crystal, space group, system, theory, remark, result
low-cristobalite SiO₂(101) (single-silanol coverage: 4.9 nm⁻²), -, "gain peak (mostly the O-H stretch of weakly hydrogen-bonded OH bonded to Si; the 2nd highest in wavenumber of 3 such) in the infrared difference spectrum (after less before, reacting groups only, field normal to the surface, 20 cm-1 line width) of the step O-H* + HfCp2Cl2 → O-Hf(C5H5)2Cl* + HCl, 1.6 nm² supercell", r²SCAN+rVV10, such values missed their lab check in r2SCAN+rVV10; the product may have lower forms, harmonic frequency ω 3738 cm^-1
amorphous In-Zn-O with In:Zn = 1:2, -, "Zn atom (bonded to 5 O at 1.95 to 2.18 Å), quenched sample no. 4, free of defects", LAK on r²SCAN geometries, such values missed their lab check; a learned potential made the glass, ⁶⁷Zn quadrupole coupling C_Q (eQV_zz/h) 17.8 MHz
"AbbA BaC-stacked ZrSSe/GaSe heterobilayer with ZrSSe on top, ordered Se-Zr-S from the bottom", -, "stacking sequence read from the bottom up, capital letters denote anions, lattice-matched by strain", rev-vdW-DF2, not checked against measurements, "out-of-plane potential difference (top minus bottom, in vacuum) 10.0 mV; interlayer shear frequency ω_S in the rigid-layer model 11.9 cm^-1; rigid-layer breathing mode frequency 29.6 cm^-1"
clean Ta(110), -, "surface Ta atom (bonded to H and 10 Ta, and to C and Pt of the adsorbate; 0.2 Å above the adsorbate-free surface's top heavy atom) beside reacted Pt(MeCp)Me3 (split into C8H13Pt (on Ta) and CH3 (on Ta)), coverage 0.81 × 10¹⁴ cm⁻²", r²SCAN ΔSCF on r²SCAN+rVV10 geometries, "its lab check passed, but had no case like this; other products may be lower", Ta 4f7/2 core-level binding energy relative to E_F (calibrated against one experimental peak) 22.29 eV; ΔBE(Ta 4f7/2) vs. the substrate peak 0.72 eV; ΔBE_initial(Ta 4f7/2) vs. substrate peak 0.87 eV; Ta 4f7/2 core-level shift from the substrate line (final-state part only) -0.15 eV
amorphous In-Ga-Zn oxide (In:Ga:Zn = 3:2:1), -, "Ga atom (bonded to 4 O at 1.83 to 1.92 Å), defect-free, quenched sample 8", r²SCAN with semicore states, such values missed their lab check; a learned potential made the glass, NQCC C_Q for Ga-71 20.8 MHz
bilayer of GaSe-type In2SeTe (Se-In-In-Te from the bottom) in AbbA CbbC stacking, -, "stacking listed bottom to top, anions in uppercase", r²SCAN+rVV10, -, distance from the top atomic plane of the lower layer to the bottom atomic plane of the upper layer 3.208 angstrom; interlayer shear frequency ω_S in the rigid-layer model 12.6 cm^-1; rigid-layer breathing mode frequency 20.2 cm^-1
AsGa, -, "Ir-on-Ga substitution, μ_tot(q = +2) = 0 μB, μ_tot(q = +1) = 1 μB", HSE06 + one-dimensional multiphonon theory, "such values missed their lab check badly, and real capture can be far faster", "direct multiphonon hole capture cross-section at 300 K, charge state +1 2.2e-15 cm²; direct multiphonon hole capture cross-section at 150 K, charge state +1 1.8e-15 cm²; direct multiphonon hole capture cross-section at 450 K, charge state +1 2.2e-15 cm²; nonradiative hole capture coefficient at 300 K, direct multiphonon emission, for a centre initially in charge state +1 3.4e-08 cm³/s; thermal activation energy of σ_p near 300 K, hole capture by the defect in charge state +1 0.00 eV"
"WCl5 adsorbed on Ge(100)-(2×1), with one Cl on each dimer atom", -, "coverage 0.78 per nm², intact", ωB97M-V//r²SCAN+rVV10, not checked against measurements, adsorption energy E_ads (negative = exothermic) -0.45 eV
bare Cu(100), -, "N atom (in FN; bonded to F, and to 4 Cu of the surface) of reacted NF3 (split into FN (on Cu) and 2 × F (on Cu)), coverage 0.99 per nm²", r²SCAN+rVV10, other products may be lower, nitrogen–fluorine bond length 1.46 angstrom; N–Cu(surf) bond length 1.97 angstrom; height z (z = 0 at the top heavy atom of the adsorbate-free surface) 0.9 angstrom
(111) CaF₂, -, "ligand transfer F* + HCl → Cl* + HF, which hands Cl to a top Ca atom (originally bonded to 7 F), surface unit cell of 1.52 nm²", transition-state theory on HSE06-D3(BJ)//r²SCAN+rVV10, r2SCAN+rVV10 missed its lab check on barriers; a higher saddle may lie on the way; the products lie above the transition state, "log10 of the surface reaction rate constant in s⁻¹ at 150 °C, from the adsorbed state 10.9; log10 of the surface reaction rate constant in s⁻¹ at 250 °C, from the adsorbed state 11.2; log10 of the surface reaction rate constant in s⁻¹ at 350 °C, from the adsorbed state 11.4"
BN, F-43m, "O on N's site next to a vacancy of B, charge +1, spin 3/2, about C3v symmetry", r²SCAN on HSE06 geometries, a state with opposed spins is lower; not HSE06's ground state, combined contribution of all boron atoms to the net spin magnetisation -0.07 electrons; combined contribution of all nitrogen atoms to the net spin magnetisation 3.01 electrons; combined contribution of all oxygen atoms to the net spin magnetisation 0.06 electrons
adsorbed CH₃C(CH)O on Pt(111), -, -, rev-vdW-DF2, this method missed its lab check, "formation energy E_f with respect to gaseous CH₄, H₂O and H₂ 2.70 eV"